Relaxed structures from a DFT study of CH2CH2OH adsorbed on Mo(110) precovered with 4.5 N(CH3)2 per nm²

They can include metastable forms and reference structures, such as a clean host or a free molecule. Learned potentials proposed many of the starting structures, and made any amorphous part.

A slab (C12H35Mo64N5O), relaxed in rev-vdW-DF2 with the first 32 atoms held:
117
Lattice="10.9074 0 0 -3.6358 10.2836 0 0 0 25" pbc="T T F"
Mo 0 0 6
Mo 2.727 0 6
Mo 5.454 0 6
Mo 8.181 0 6
Mo -0.909 2.571 6
Mo 1.818 2.571 6
Mo 4.545 2.571 6
Mo 7.272 2.571 6
Mo -1.818 5.142 6
Mo 0.909 5.142 6
Mo 3.636 5.142 6
Mo 6.363 5.142 6
Mo -2.727 7.713 6
Mo 0 7.713 6
Mo 2.727 7.713 6
Mo 5.454 7.713 6
Mo 0.909 1.285 8.226
Mo 3.636 1.285 8.226
Mo 6.363 1.285 8.226
Mo 9.089 1.285 8.226
Mo 0 3.856 8.226
Mo 2.727 3.856 8.226
Mo 5.454 3.856 8.226
Mo 8.181 3.856 8.226
Mo -0.909 6.427 8.226
Mo 1.818 6.427 8.226
Mo 4.545 6.427 8.226
Mo 7.272 6.427 8.226
Mo -1.818 8.998 8.226
Mo 0.909 8.998 8.226
Mo 3.636 8.998 8.226
Mo 6.363 8.998 8.226
Mo 10.902 0.01 10.443
Mo -0.899 2.572 10.431
Mo 9.074 5.163 10.443
Mo -2.71 7.697 10.437
Mo 5.475 7.698 10.447
Mo 2.726 0.008 10.454
Mo 5.428 0.025 10.481
Mo 8.154 0.029 10.473
Mo 4.58 2.538 10.485
Mo 1.843 2.558 10.46
Mo 7.29 2.56 10.451
Mo 0.896 5.159 10.475
Mo 3.601 5.175 10.49
Mo 6.328 5.168 10.472
Mo 0.024 7.689 10.482
Mo 2.767 7.672 10.489
Mo 0.015 3.832 12.527
Mo 5.445 3.86 12.543
Mo 8.155 3.866 12.512
Mo 0.966 8.957 12.544
Mo 3.636 8.969 12.533
Mo 6.339 9.002 12.509
Mo 0.872 1.296 12.591
Mo 2.743 3.826 12.552
Mo -1.778 9.033 12.578
Mo 9.107 1.24 12.67
Mo 7.292 6.399 12.671
Mo -0.955 6.475 12.672
Mo 3.653 1.283 12.791
Mo 6.395 1.305 12.897
Mo 1.76 6.42 12.939
Mo 4.564 6.416 12.934
C 1.818 0.452 14.432
N 7.996 1.493 14.511
N 0.087 6.192 14.54
N 6.224 6.7 14.529
N 4.97 1.111 14.565
H 8.15 3.662 14.622
N 3.155 6.222 14.608
H 6.189 8.875 14.612
H -1.762 9.599 14.577
H 2.854 0.792 14.68
H 0.277 4.026 14.655
H 1.414 9.264 14.727
H 2.906 4.086 14.804
H 4.987 3.164 15.038
H 6.269 4.678 15.144
H -0.264 8.198 15.125
H 3.271 8.27 15.084
H 4.274 9.756 15.113
C 8.217 2.739 15.243
C -0.095 4.914 15.229
C 6.455 7.973 15.215
C 3.125 4.994 15.408
C 1.277 10.165 15.361
C 8.112 0.456 15.543
H -0.053 0.642 15.507
C 4.849 2.2 15.542
H -1.156 4.766 15.484
C 6.479 5.674 15.549
C -0.309 7.192 15.545
H 7.516 8.068 15.52
C 1 0.937 15.629
C 3.177 7.306 15.594
H 1.04 2.035 15.687
H 9.219 2.733 15.71
H 4.084 4.82 15.919
H 7.537 5.695 15.881
H -1.351 7.006 15.878
H 0.321 10.087 15.909
H 9.124 0.441 15.99
H 3.854 2.197 16.032
H 7.469 2.886 16.046
H 5.826 8.073 16.122
H 2.081 10.124 16.114
H 0.475 4.871 16.178
H 2.349 5.059 16.188
H 2.254 7.322 16.199
H 5.605 2.095 16.343
H 4.024 7.184 16.294
H 7.413 0.651 16.377
H 0.331 7.138 16.449
H 5.854 5.845 16.45
O 1.508 0.479 16.905
H -2.266 9.799 16.948

A slab (C12H35Mo64N5O), relaxed in rev-vdW-DF2 with the first 32 atoms held:
117
Lattice="10.9074 0 0 -3.6358 10.2836 0 0 0 25" pbc="T T F"
Mo 0 0 6
Mo 2.727 0 6
Mo 5.454 0 6
Mo 8.181 0 6
Mo -0.909 2.571 6
Mo 1.818 2.571 6
Mo 4.545 2.571 6
Mo 7.272 2.571 6
Mo -1.818 5.142 6
Mo 0.909 5.142 6
Mo 3.636 5.142 6
Mo 6.363 5.142 6
Mo -2.727 7.713 6
Mo 0 7.713 6
Mo 2.727 7.713 6
Mo 5.454 7.713 6
Mo 0.909 1.285 8.226
Mo 3.636 1.285 8.226
Mo 6.363 1.285 8.226
Mo 9.089 1.285 8.226
Mo 0 3.856 8.226
Mo 2.727 3.856 8.226
Mo 5.454 3.856 8.226
Mo 8.181 3.856 8.226
Mo -0.909 6.427 8.226
Mo 1.818 6.427 8.226
Mo 4.545 6.427 8.226
Mo 7.272 6.427 8.226
Mo -1.818 8.998 8.226
Mo 0.909 8.998 8.226
Mo 3.636 8.998 8.226
Mo 6.363 8.998 8.226
Mo 10.902 0.01 10.443
Mo -0.9 2.571 10.431
Mo 9.073 5.162 10.443
Mo -2.711 7.697 10.437
Mo 5.475 7.698 10.447
Mo 2.725 0.007 10.454
Mo 5.428 0.024 10.482
Mo 8.154 0.028 10.473
Mo 4.579 2.537 10.485
Mo 1.843 2.558 10.46
Mo 7.29 2.559 10.451
Mo 0.896 5.158 10.475
Mo 3.6 5.175 10.49
Mo 6.328 5.167 10.472
Mo 0.023 7.688 10.482
Mo 2.767 7.671 10.489
Mo 0.014 3.831 12.527
Mo 5.445 3.858 12.543
Mo 8.154 3.865 12.512
Mo 0.966 8.956 12.544
Mo 3.636 8.967 12.533
Mo 6.339 9.001 12.509
Mo 0.871 1.296 12.591
Mo 2.744 3.825 12.552
Mo -1.779 9.032 12.578
Mo 9.107 1.238 12.67
Mo 7.291 6.397 12.671
Mo -0.957 6.474 12.671
Mo 3.652 1.281 12.791
Mo 6.393 1.303 12.897
Mo 1.759 6.418 12.939
Mo 4.562 6.416 12.934
C 1.816 0.454 14.433
N 7.994 1.485 14.511
N 0.083 6.191 14.54
N 6.221 6.693 14.529
N 4.969 1.102 14.565
H 8.146 3.652 14.625
N 3.153 6.213 14.608
H 6.195 8.868 14.616
H -1.768 9.601 14.58
H 2.853 0.792 14.682
H 0.276 4.025 14.655
H 1.412 9.253 14.722
H 2.912 4.073 14.792
H 4.99 3.153 15.047
H 6.262 4.67 15.136
H -0.278 8.196 15.122
H 3.263 8.259 15.096
H 4.272 9.746 15.104
C 8.213 2.729 15.246
C -0.101 4.912 15.228
C 6.451 7.964 15.22
C 3.122 4.98 15.4
C 1.274 10.153 15.357
C 8.109 0.445 15.538
H -0.058 0.655 15.502
C 4.848 2.188 15.546
H -1.162 4.763 15.477
C 6.472 5.663 15.546
C -0.319 7.19 15.543
H 7.51 8.054 15.534
C 0.997 0.947 15.625
C 3.17 7.292 15.6
H 1.04 2.045 15.68
H 9.214 2.725 15.715
H 4.077 4.809 15.919
H 7.529 5.683 15.882
H -1.36 7.001 15.876
H 0.317 10.075 15.904
H 9.119 0.428 15.988
H 3.852 2.185 16.033
H 7.463 2.875 16.048
H 5.816 8.063 16.123
H 2.076 10.11 16.111
H 0.466 4.87 16.179
H 2.339 5.037 16.175
H 2.245 7.301 16.202
H 5.601 2.078 16.35
H 4.015 7.167 16.301
H 7.407 0.635 16.372
H 5.845 5.832 16.446
H 0.321 7.14 16.448
O 1.498 0.492 16.905
H -2.273 9.812 16.949

A slab (C12H35Mo64N5O), relaxed in rev-vdW-DF2 with the first 32 atoms held:
117
Lattice="10.9074 0 0 -3.6358 10.2836 0 0 0 25" pbc="T T F"
Mo 0 0 6
Mo 2.727 0 6
Mo 5.454 0 6
Mo 8.181 0 6
Mo -0.909 2.571 6
Mo 1.818 2.571 6
Mo 4.545 2.571 6
Mo 7.272 2.571 6
Mo -1.818 5.142 6
Mo 0.909 5.142 6
Mo 3.636 5.142 6
Mo 6.363 5.142 6
Mo -2.727 7.713 6
Mo 0 7.713 6
Mo 2.727 7.713 6
Mo 5.454 7.713 6
Mo 0.909 1.285 8.226
Mo 3.636 1.285 8.226
Mo 6.363 1.285 8.226
Mo 9.089 1.285 8.226
Mo 0 3.856 8.226
Mo 2.727 3.856 8.226
Mo 5.454 3.856 8.226
Mo 8.181 3.856 8.226
Mo -0.909 6.427 8.226
Mo 1.818 6.427 8.226
Mo 4.545 6.427 8.226
Mo 7.272 6.427 8.226
Mo -1.818 8.998 8.226
Mo 0.909 8.998 8.226
Mo 3.636 8.998 8.226
Mo 6.363 8.998 8.226
Mo 2.706 0.009 10.447
Mo 10.889 0.011 10.436
Mo -0.885 2.558 10.427
Mo 0.892 5.155 10.435
Mo -2.714 7.703 10.436
Mo 5.418 0.04 10.494
Mo 8.153 0.025 10.466
Mo 1.855 2.544 10.472
Mo 4.584 2.535 10.499
Mo 7.293 2.546 10.474
Mo 3.603 5.182 10.5
Mo 6.343 5.163 10.47
Mo 9.063 5.161 10.452
Mo 0.031 7.69 10.477
Mo 2.757 7.688 10.483
Mo 5.469 7.69 10.472
Mo 0.023 3.849 12.511
Mo 5.448 3.844 12.535
Mo 8.189 3.849 12.498
Mo 2.723 3.872 12.525
Mo -1.825 8.994 12.534
Mo 0.899 9.033 12.538
Mo 3.614 9.002 12.529
Mo 6.358 8.995 12.526
Mo -0.888 6.474 12.619
Mo 0.898 1.324 12.662
Mo 9.133 1.262 12.653
Mo 4.554 6.424 12.831
Mo 7.226 6.419 12.758
Mo 3.632 1.251 12.925
Mo 6.431 1.283 12.933
Mo 1.796 6.407 12.903
H 8.317 6.214 14.399
N 2.002 1.103 14.508
N 0.175 6.217 14.496
N 8.155 1.379 14.555
N 5.035 1.475 14.605
H -0.025 4.053 14.618
N 3.199 6.623 14.586
H -1.6 9.228 14.649
H 4.734 3.573 14.651
C 6.071 6.078 14.736
H 3.209 8.761 14.711
H 7.849 3.487 14.776
H 5.147 9.662 14.923
H 5.803 5.06 15.028
H 7.42 8.264 15.046
H 1.905 3.139 15.064
H 3.022 4.591 15.113
H 0.304 8.249 15.061
C -0.084 4.981 15.232
C 7.466 6.366 15.225
H 1.46 9.731 15.172
C -1.813 10.142 15.248
C 8.266 2.615 15.331
C 4.965 2.736 15.34
H 5.439 6.786 15.276
C 3.292 7.862 15.354
C 8.66 0.331 15.459
C 1.715 2.151 15.494
C 0.034 7.282 15.503
C 5.134 0.437 15.634
H 9.319 2.82 15.587
C 3.167 5.562 15.596
H -1.092 4.997 15.683
H -2.838 10.075 15.651
H 0.652 2.112 15.81
O 7.619 7.645 15.793
H 9.652 0.621 15.858
H 5.89 2.948 15.896
H -1.001 7.355 15.881
H 4.247 7.925 15.913
H 7.807 5.633 15.976
H 4.139 2.73 16.072
H 0.638 4.819 16.055
H 2.482 7.946 16.099
H -1.118 10.059 16.107
H 6.077 0.526 16.201
H 4.099 5.524 16.193
H 7.994 0.172 16.331
H 7.709 2.548 16.288
H 2.345 5.733 16.311
H 4.308 0.527 16.363
H 2.326 2.019 16.41
H 0.688 7.088 16.375

A slab (C12H35Mo64N5O), relaxed in rev-vdW-DF2 with the first 32 atoms held:
117
Lattice="10.9074 0 0 -3.6358 10.2836 0 0 0 25" pbc="T T F"
Mo 0 0 6
Mo 2.727 0 6
Mo 5.454 0 6
Mo 8.181 0 6
Mo -0.909 2.571 6
Mo 1.818 2.571 6
Mo 4.545 2.571 6
Mo 7.272 2.571 6
Mo -1.818 5.142 6
Mo 0.909 5.142 6
Mo 3.636 5.142 6
Mo 6.363 5.142 6
Mo -2.727 7.713 6
Mo 0 7.713 6
Mo 2.727 7.713 6
Mo 5.454 7.713 6
Mo 0.909 1.285 8.226
Mo 3.636 1.285 8.226
Mo 6.363 1.285 8.226
Mo 9.089 1.285 8.226
Mo 0 3.856 8.226
Mo 2.727 3.856 8.226
Mo 5.454 3.856 8.226
Mo 8.181 3.856 8.226
Mo -0.909 6.427 8.226
Mo 1.818 6.427 8.226
Mo 4.545 6.427 8.226
Mo 7.272 6.427 8.226
Mo -1.818 8.998 8.226
Mo 0.909 8.998 8.226
Mo 3.636 8.998 8.226
Mo 6.363 8.998 8.226
Mo 0.022 0.004 10.435
Mo 6.37 5.143 10.424
Mo 8.165 7.73 10.449
Mo 1.796 2.599 10.469
Mo 4.519 2.595 10.478
Mo 7.264 2.575 10.458
Mo 9.981 2.587 10.47
Mo -1.806 5.12 10.457
Mo 0.94 5.112 10.486
Mo 3.658 5.133 10.45
Mo -0.021 7.717 10.455
Mo 2.692 7.748 10.5
Mo 5.43 7.753 10.46
Mo 1.86 10.245 10.482
Mo -0.87 10.251 10.474
Mo 4.57 10.257 10.483
Mo 6.353 1.244 12.539
Mo 0.963 1.258 12.533
Mo 3.65 1.25 12.524
Mo -0.888 6.403 12.537
Mo 4.519 6.421 12.508
Mo 7.26 6.431 12.503
Mo 9.124 1.343 12.568
Mo 5.419 3.793 12.642
Mo 8.121 3.873 12.64
Mo 1.823 6.42 12.552
Mo -1.822 9.015 12.668
Mo 6.391 9.026 12.674
Mo 0.014 3.874 12.769
Mo 2.714 3.847 12.891
Mo 0.92 8.96 12.939
Mo 3.719 8.953 12.929
C 9.162 3.103 14.45
N 4.285 3.967 14.505
H 7.306 4.313 14.528
N -0.73 8.649 14.508
N 1.275 3.592 14.565
H -0.642 6.458 14.589
N 5.474 8.916 14.602
N 2.345 9.149 14.618
H 1.04 1.431 14.671
H 4.319 6.101 14.693
H 6.097 1.004 14.765
H 9.37 2.061 14.755
H -0.855 3.688 14.758
H 6.322 6.963 14.758
H 4.106 1.928 14.999
H 8.454 0.569 15.113
H 1.349 5.625 15.132
H 2.443 7.103 15.104
H 2.876 0.37 15.162
C 8.009 3.694 15.216
C -0.94 7.364 15.181
C 1.13 2.34 15.311
C 4.486 5.179 15.287
C 5.918 0.106 15.394
C 6.082 7.838 15.39
C 4.368 2.88 15.478
H -1.988 7.233 15.495
C -0.995 9.656 15.544
C 5.424 10.043 15.534
H 7.362 2.901 15.629
C 1.194 4.644 15.592
C 2.421 8.073 15.611
H 5.512 5.211 15.704
H 10.078 0.134 15.762
H 4.936 0.238 15.871
H 0.222 2.361 15.944
H 5.386 2.786 15.905
H 7.024 8.192 15.851
H -2.062 9.646 15.851
H 1.984 2.154 15.98
H 0.205 4.649 16.095
H 3.785 5.251 16.141
H -0.302 7.268 16.084
H 6.673 0.118 16.197
O 8.482 4.574 16.244
H 5.416 7.504 16.214
H 3.338 8.162 16.223
H 3.687 3.06 16.332
H 1.557 8.104 16.302
H 1.954 4.484 16.379
H -0.395 9.455 16.455
H 4.969 9.74 16.5
H 7.715 5.041 16.623

A slab (C12H35Mo64N5O), relaxed in rev-vdW-DF2 with the first 32 atoms held:
117
Lattice="10.9074 0 0 -3.6358 10.2836 0 0 0 25" pbc="T T F"
Mo 0 0 6
Mo 2.727 0 6
Mo 5.454 0 6
Mo 8.181 0 6
Mo -0.909 2.571 6
Mo 1.818 2.571 6
Mo 4.545 2.571 6
Mo 7.272 2.571 6
Mo -1.818 5.142 6
Mo 0.909 5.142 6
Mo 3.636 5.142 6
Mo 6.363 5.142 6
Mo -2.727 7.713 6
Mo 0 7.713 6
Mo 2.727 7.713 6
Mo 5.454 7.713 6
Mo 0.909 1.285 8.226
Mo 3.636 1.285 8.226
Mo 6.363 1.285 8.226
Mo 9.089 1.285 8.226
Mo 0 3.856 8.226
Mo 2.727 3.856 8.226
Mo 5.454 3.856 8.226
Mo 8.181 3.856 8.226
Mo -0.909 6.427 8.226
Mo 1.818 6.427 8.226
Mo 4.545 6.427 8.226
Mo 7.272 6.427 8.226
Mo -1.818 8.998 8.226
Mo 0.909 8.998 8.226
Mo 3.636 8.998 8.226
Mo 6.363 8.998 8.226
Mo 5.443 0.011 10.43
Mo 4.552 2.549 10.44
Mo 9.084 5.131 10.428
Mo -2.688 7.685 10.446
Mo 0.023 7.705 10.428
Mo 5.445 7.714 10.447
Mo 2.709 0.017 10.484
Mo 8.167 0.033 10.475
Mo 10.888 0.029 10.475
Mo -0.874 2.525 10.502
Mo 1.837 2.563 10.457
Mo 7.27 2.559 10.483
Mo 0.867 5.147 10.465
Mo 3.635 5.139 10.489
Mo 6.327 5.15 10.468
Mo 2.74 7.701 10.478
Mo 8.223 3.837 12.511
Mo 7.272 6.452 12.502
Mo -1.772 8.929 12.528
Mo 3.647 8.993 12.521
Mo 6.366 9.02 12.505
Mo 0.008 3.826 12.559
Mo 2.696 3.849 12.553
Mo 1.81 6.449 12.62
Mo 0.895 8.997 12.613
Mo 3.662 1.22 12.667
Mo 6.345 1.404 12.667
Mo 5.465 3.972 12.681
Mo 4.54 6.432 12.796
Mo 0.901 1.231 12.914
Mo 9.052 1.264 12.908
Mo -0.962 6.401 12.869
N 2.495 1.314 14.5
N 7.489 1.622 14.516
N 5.378 5.302 14.528
H 7.486 5.89 14.494
H 6.895 8.893 14.527
N 10.398 0.791 14.582
C 1.542 7.742 14.564
O 3.955 7.841 14.603
H 1.103 8.789 14.639
H 2.359 3.434 14.714
H 8.018 3.715 14.655
N -1.061 6.229 14.918
H -1.037 9.53 14.931
H 0.156 4.511 15.011
H 0.76 7.113 14.994
C 6.574 5.864 15.144
H 4.744 8.057 15.143
H 3.431 9.939 15.058
C 7.466 2.911 15.2
C 6.69 9.759 15.215
C 2.686 2.531 15.28
H -0.549 2.759 15.322
H 3.46 4.91 15.341
H -2.247 7.911 15.333
C 2.73 0.213 15.437
H 6.431 3.246 15.373
C 7.079 0.642 15.518
C 2.735 7.696 15.453
H 3.742 2.63 15.572
H 6.39 6.873 15.567
C -0.517 1.738 15.701
C 4.492 5.058 15.671
C -0.406 5.187 15.678
H 5.717 9.615 15.727
H 3.764 0.246 15.839
H 6.056 0.863 15.886
C -1.619 7.181 15.856
H 6.925 5.243 15.996
H 2.797 6.734 15.967
H 7.473 9.642 15.989
H 2.072 2.547 16.205
H 7.979 2.857 16.183
H 2.79 8.501 16.207
H 2.043 0.269 16.306
H 0.38 1.608 16.33
H 4.828 4.178 16.254
H -1.126 4.599 16.284
H 7.749 0.634 16.405
H 9.52 1.571 16.36
H 0.336 5.614 16.394
H 4.523 5.91 16.378
H -0.822 7.729 16.407
H -2.235 6.673 16.628

A slab (C10H30Mo64N5), relaxed in rev-vdW-DF2 with the first 32 atoms held:
109
Lattice="10.9074 0 0 -3.6358 10.2836 0 0 0 25" pbc="T T F"
Mo 0 0 6
Mo 2.727 0 6
Mo 5.454 0 6
Mo 8.181 0 6
Mo -0.909 2.571 6
Mo 1.818 2.571 6
Mo 4.545 2.571 6
Mo 7.272 2.571 6
Mo -1.818 5.142 6
Mo 0.909 5.142 6
Mo 3.636 5.142 6
Mo 6.363 5.142 6
Mo -2.727 7.713 6
Mo 0 7.713 6
Mo 2.727 7.713 6
Mo 5.454 7.713 6
Mo 0.909 1.285 8.226
Mo 3.636 1.285 8.226
Mo 6.363 1.285 8.226
Mo 9.089 1.285 8.226
Mo 0 3.856 8.226
Mo 2.727 3.856 8.226
Mo 5.454 3.856 8.226
Mo 8.181 3.856 8.226
Mo -0.909 6.427 8.226
Mo 1.818 6.427 8.226
Mo 4.545 6.427 8.226
Mo 7.272 6.427 8.226
Mo -1.818 8.998 8.226
Mo 0.909 8.998 8.226
Mo 3.636 8.998 8.226
Mo 6.363 8.998 8.226
Mo -0.006 0.018 10.447
Mo 2.718 0.005 10.447
Mo 9.071 5.152 10.442
Mo -2.712 7.704 10.437
Mo 5.474 7.702 10.447
Mo 5.43 0.015 10.467
Mo 8.154 0.027 10.482
Mo 4.573 2.54 10.482
Mo -0.893 2.562 10.453
Mo 1.831 2.559 10.455
Mo 7.291 2.554 10.457
Mo 0.893 5.159 10.477
Mo 3.601 5.178 10.483
Mo 6.328 5.171 10.47
Mo 0.026 7.684 10.472
Mo 2.763 7.675 10.491
Mo 0.018 3.821 12.536
Mo 5.445 3.874 12.532
Mo 8.151 3.862 12.52
Mo -1.812 9.021 12.535
Mo 0.934 8.987 12.533
Mo 3.635 8.978 12.54
Mo 6.354 9.017 12.529
Mo 0.928 1.28 12.61
Mo 2.744 3.843 12.553
Mo 9.105 1.244 12.683
Mo 3.631 1.334 12.702
Mo -0.959 6.447 12.656
Mo 7.288 6.396 12.671
Mo 6.381 1.289 12.898
Mo 1.741 6.44 12.931
Mo 4.554 6.44 12.936
N 4.836 1.145 14.509
N 7.957 1.483 14.507
N 0.044 6.236 14.538
N 6.219 6.699 14.526
H 8.059 3.647 14.643
N 3.131 6.279 14.605
H 6.251 8.882 14.621
H 0.344 4.093 14.709
H 1.211 9.289 14.7
H 2.882 4.15 14.812
H 4.922 3.196 14.983
H -0.568 8.22 15.001
H 6.221 4.678 15.148
H 3.116 8.34 15.06
H 4.336 9.728 15.051
C 6.475 7.966 15.218
C 8.15 2.722 15.257
C -0.09 4.965 15.258
C 1.037 10.21 15.298
C 3.113 5.056 15.411
C 8.12 0.425 15.511
C 4.724 2.237 15.478
H -1.149 4.765 15.484
C 6.455 5.67 15.548
C -0.43 7.251 15.496
H 7.529 8.04 15.542
C 3.114 7.375 15.579
H 9.153 2.733 15.723
H 0.022 10.16 15.735
H 9.139 0.451 15.95
H 3.708 2.278 15.919
H 4.076 4.882 15.912
H 7.515 5.669 15.876
H -1.409 6.948 15.914
H 7.394 2.84 16.058
H 5.833 8.08 16.115
H 1.774 10.156 16.125
H 0.451 4.98 16.225
H 2.343 5.122 16.198
H 2.209 7.33 16.212
H 7.396 0.553 16.341
H 5.445 2.102 16.309
H 3.989 7.321 16.252
H 5.839 5.859 16.45
H 0.264 7.371 16.352
